First-principles data

DFT (r2SCAN) gives Cu5Ge in Cmmm, orthorhombic a L* (CIELAB colour) of 84, a CIE 1976 a* coordinate of 6, a CIELAB b* (+ yellow, − blue) of 9 and a CIELAB chroma C* of 11.

DFT (r2SCAN) predicts that NbZn2Ga in P4/mmm, tetragonal has an interband ε2 at 3 eV of 14 and an interband ε2 at 5 eV of 15.

r²SCAN+rVV10 gives Y3Se4 in I4/mmm, tetragonal an ε1 at 633 nm of 4.8 and an imaginary dielectric function ε2(633 nm) of 1.4.

DFT (r2SCAN) predicts that TiPd4Zn2Sn in P4/mmm has a mean atomic volume of 15 A^3/atom.

r²SCAN+U predicts that Ag2CuF6 in P21/c, monoclinic has a maximum local spin magnetic moment μ_spin within a sphere of 0.76 μB and a min E(other magnetic orders) − min E(altermagnetic orders) of -3.5 meV per magnetic atom.

DFT (r2SCAN) gives Cu2HfS3 in C2/m, monoclinic a cohesion energy calculated with SO coupling of 4.78 eV atom⁻¹.

DFT (r2SCAN) predicts that Sr2Ni2In3 in C2/m, monoclinic has a resistivity × MFP, worst axis of 31.7 ×10⁻¹⁶ Ω m².

r²SCAN+U predicts that orthorhombic bismuth manganite has a hole effective mass along the c axis of 1.2 m_e, a mh* along a of 1.8 m_e and a hole effective mass along b of 2.7 m_e.